Formula & System & Functional & Remark & Quadrupole coupling C_Q of ¹⁷O [MHz] \\
\hline
a-InGaZnO$_{4}$ at a low density of 5.24 g/cm³ & O atom (bonded to 1 In, 1 Ga and 1 Zn; 2.77 Å from the defect) at an O vacancy holding two H (charge +2; as one H on metal and a hydroxyl; the missing O was bonded to 2 Ga and 2 Zn; nearest metals Ga at 1.8 Å, Ga at 1.9 Å, Zn at 2.6 Å, Zn at 3.4 Å and Zn at 3.6 Å) & HSE06 on r2SCAN geometries & such values missed their lab check; a learned potential made the glass; includes a lasting rearrangement of the glass & 5.61 \\